Calculated properties

When MgRhZn (Amm2) is calculated with r2SCAN, the ΔH_f is -0.4 eV atom⁻¹. We ran r2SCAN on tetragonal Sr2MgIr4Sb3 (#115) and found that its CIELAB lightness L* is 77, its CIELAB a* is -5, its yellowness (b*) is 8 and its metric chroma C*_ab is 9. When Zr4CoGe3 (Pm) is calculated with r2SCAN, the net spin moment is 0.0 μ_B/atom. When monoclinic C4H10Cl2N6O4Zn (#14) is calculated with r²SCAN+rVV10, the distance between the nearest nitrogen and hydrogen atoms is 1.01 Å, the distance between the nearest carbon and oxygen atoms is 1.25 Å, the distance between the nearest zinc and oxygen atoms is 2.03 Å and the distance between the nearest hydrogen and chlorine atoms is 2.23 Å. We ran r²SCAN+rVV10 on monoclinic Rb2ScU2S6 (#12) and found that its magnetic moment on the scandium atom is 0.06 μ_B and its magnetic moment on the uranium atom is 2.22 μ_B. We ran r2SCAN on monoclinic Rh6Pt (#12) and found that its d_NN(Rh–Rh) is 2.66 Å and its distance between the nearest rhodium and platinum atoms is 2.71 Å. We ran r2SCAN on U6ON5 (C2/m) and found that its volume is 15 Å^3/atom. We ran r²SCAN+rVV10 shifted to the HSE06 gap on orthorhombic BaAgScSe3 (#62) and found that its static refractive index n(0) is 2.67, its optical permittivity ε_opt is 7.12, its refractive index at 589 nm is 2.97, its long-wavelength Δn is 0.087, its double refraction for 589 nm light is 0.187 and its direct optical absorption onset E_onset at 1 μm⁻¹ is 1.85 eV.